Calculated properties

| crystal | symmetry | functional | remark | result |
|---|---|---|---|---|
| GaAl4PAs4 | R3m | DFT-PBEsol | without LO-TO splitting | top zone-centre optical mode 432 1/cm |
| epsilon-NbN | P63/mmc | TM | - | DOS within ~0.2 eV of E_F 0.534 states/eV per atom |